Within PBEsol, Cu2SiO3 (space group Cmc2_1) is found to have a bulk elastic modulus of 32 GPa.

Within PET-OMat-S+D3(BJ) (machine-learned potential), HgMg5S3Se3 (space group P3m1) is found to have a bulk elastic modulus of 53 GPa.

Within MACE-MPA-0 (machine-learned potential), K2H6GeO6 (space group R-3) is found to have a bulk elastic modulus of 35 GPa.

ordered TaW0.5Mo0.5 (space group F-43m) was studied in EAM (force field), where its bulk elastic modulus equals 236 GPa.

Within MACE-MPA-0 (machine-learned potential), Ga2InB2P5 (space group Cm) is found to have a bulk elastic modulus of 81 GPa.

MgCu4In (space group F-43m) was studied in r²SCAN, where its bulk elastic modulus equals 114 GPa.

BaMg2Sb2O8 (space group R-3) was studied in PET-OMat-S+D3(BJ) (machine-learned potential), where its bulk elastic modulus equals 53 GPa.

Ti3Pd2 (space group I4/mmm) was studied in PBEsol, where its bulk elastic modulus equals 147 GPa.

ordered Zn0.5Cd0.5SiP1.5As0.5 (space group P1) was studied in PET-OMAD-S (machine-learned potential), where its bulk elastic modulus equals 80 GPa.

CsCaAs (space group P4/nmm) was studied in BEEF-vdW, where its bulk elastic modulus equals 18 GPa.

Within PBEsol, K2AcLaSe4 (space group P2/m) is found to have a bulk elastic modulus of 33 GPa.

Within PBEsol, MgNi2Al (space group P4/mmm) is found to have a bulk elastic modulus of 134 GPa.

Within PBEsol, MgZn5Se6 (space group Cm) is found to have a bulk elastic modulus of 61 GPa.

Within PBEsol, Ca4Ta2O9 (space group P6_3/m) is found to have a bulk elastic modulus of 107 GPa.

Within PBEsol, MgSc2ZrO (space group P4/mmm) is found to have a bulk elastic modulus of 103 GPa.

Within PBEsol, AgCu2Pt (space group P-6m2) is found to have a bulk elastic modulus of 176 GPa.

Within HISS, HfTiVN3 (space group P3m1) is found to have a bulk elastic modulus of 265 GPa.

Within HSE06, Nb5Sn (space group Cmmm) is found to have a bulk elastic modulus of 176 GPa.

Within PET-OMAD-S (machine-learned potential), defect chalcopyrite HgIn2Se4 is found to have a bulk elastic modulus of 28 GPa.

Within PET-OMAD-S (machine-learned potential), BeAg2I3Br (space group Cm) is found to have a bulk elastic modulus of 16 GPa.

Cu5Si (space group P-62m) was studied in PBEsol, where its bulk elastic modulus equals 170 GPa.

SrGeSn2O6 (space group Imm2) was studied in PBEsol, where its bulk elastic modulus equals 124 GPa.

Hf3NbC4 (space group P4/mmm) was studied in PBEsol, where its bulk elastic modulus equals 266 GPa.

Within PET-OMat-S (machine-learned potential), K4H2ClBr (space group P2/m) is found to have a bulk elastic modulus of 13 GPa.